First-principles data

ordered Al$_{0.5}$Ga$_{0.5}$As in Cm by HSE06@PBE => calculated minimum direct energy gap 1.732 eV
TiSiC$_{2}$(11$\bar{2}$0) surface in P3m1, 4.9 Å film by RPBE => VBM depth below vacuum 4.07 eV
ordered Sc$_{0.75}$In$_{0.25}$N in C2/m, Ga substituting for In (GaIn), 1 in 4 by SCAN (remark: doubtful: it includes the strain energy of another functional's geometry) => substitution energy -0.27 eV
ordered RuP$_{0.5}$Sb$_{0.5}$(100) surface in Pmn2$_{1}$, 4.7 Å film by DFT-r2SCAN => density of electronic states g(E) within roughly 0.2 eV on either side of the Fermi level 0.875 states/eV per atom
InGa$_{4}$AlN$_{6}$ in P3m1, P substituting for N (PN) (site 5 of 6), 1 in 24 by DFT-PBEsol => calculated largest energy gap near the Fermi level 0.694 eV, calculated E$_{LUMO}$ − E$_{HOMO}$ 0.694 eV
GeFe$_{2}$O$_{4}$ in Fd$\bar{3}$m by PW91 (remark: doubtful: it includes the strain energy of another functional's geometry) => ΔH$_{f}$ -1.38 eV atom⁻¹
Ag$_{7}$Cu$_{6}$Al in Pm by DFT (LDA) => density of electronic states g(E) within roughly 0.4 eV on either side of the Fermi level 0.285 states/eV per atom
Ga$_{5}$AlAs$_{6}$ in P3m1 by HSE06@PBE => calculated largest energy gap near the Fermi level 1.274 eV, calculated E$_{LUMO}$ − E$_{HOMO}$ 1.274 eV
ordered Mg$_{0.75}$Cd$_{0.25}$F$_{2}$ in P2/m, neutral vacant F site (VF) (site 3 of 4), 24-atom cell by DFT-PBEsol (remark: doubtful) => calculated largest energy gap near the Fermi level 2.961 eV, calculated E$_{LUMO}$ − E$_{HOMO}$ 0.000 eV
CoNi$_{3}$GeSi$_{3}$ in Pm by DFT-PBEsol => ρ$_{calc}$ 6.757 g/cm3, average nearest-neighbor distance 2.274 Å, cell length a 5.207 Å, cell length b 3.247 Å, c 5.696 Å, conventional unit-cell parameter β 90.11 degrees
ordered InSe$_{0.5}$S$_{0.5}$ in R3m by GW (G0W0@PBE) => calculated E$_{g}$ 1.03 eV
Mg3Zn5S8 in Pm, Cd substituting for Zn (site 5 of 5), 1 in 10 by PBE0 => calculated largest energy gap near the Fermi level 4.186 eV, calculated E$_{LUMO}$ − E$_{HOMO}$ 4.186 eV